At the rev-vdW-DF2 level, MoCrP₂ (P-6m2) (ordered P-6m2 structure with 6% unlike-atom pairs) (remark: doubtful: it includes the strain energy of another functional's geometry) shows an energy relative to the P-6m2 order with 12% unlike pairs of 3.447 meV/atom.